First-principles data

LiGaNpCl6 in P42nm | r2SCAN+U | calculated band gap: 1.31 eV
Ca₅Cd₃Br₁₆ in Cm | r2SCAN+rVV10 | calculated band gap: 3.72 eV